Simulation summary

free-standing (101) slab of polar orthorhombic (Pca21) Hf0.5Zr0.5O2 with 12 cation layers, polar axis c, Hf and Zr in alternate planes, 1×2 cell, with 1 × (O²⁻ added on the positive face and O²⁻ taken off on the negative face) per 74 Å² cell by r2SCAN+rVV10 (remark: not checked against measurements) -> cation layer 1–2 spacing (numbering from the +P face) 1.462 Å, cation layer 2–3 spacing (numbering from the +P face) 1.979 Å, cation layer 3–4 spacing (numbering from the +P face) 1.797 Å, cation layer 4–5 spacing (numbering from the +P face) 1.812 Å, cation layer 5–6 spacing (numbering from the +P face) 1.814 Å, cation layer 6–7 spacing (numbering from the +P face) 1.819 Å
isolated slab with 5 metal-atom layers built from bulk P42/nmc HfO2 in the (101) orientation, indexed on a 3.6 × 3.6 × 5.2 Å cell, with 2 H2O taken up on each face per 45 Å² cell by r2SCAN+rVV10 (remark: not checked against measurements; it may have no barrier to the lower form; only metastable) -> cation layer 1–2 spacing (surface layer = 1, avg. of both sides) 2.947 Å, cation layer 2–3 spacing (surface layer = 1, avg. of both sides) 2.936 Å
isolated slab with 6 metal-atom layers built from bulk P21/c ZrO2 in the (010) orientation, with 1 × (O replaced by NH) on each face per 27 Å² cell by r2SCAN+rVV10 (remark: not checked against measurements) -> cation layer 1–2 spacing (surface layer = 1, avg. of both sides) 2.396 Å, cation layer 2–3 spacing (surface layer = 1, avg. of both sides) 2.662 Å, cation layer 3–4 spacing (surface layer = 1, avg. of both sides) 2.599 Å